Computed values

At the PBEsol level, Be replacing Zn in zinc-blende ZnSe (space group F-43m, No. 216) (charge state q = 0) (remark: a lower structure may have been missed; this charge state may not be the stable one) shows a distance from Be to Se (the 4 nearest Se) of 2.27 Å and a stretching force constant between Be and Se (the 4 nearest Se) of 3.1 eV/Å².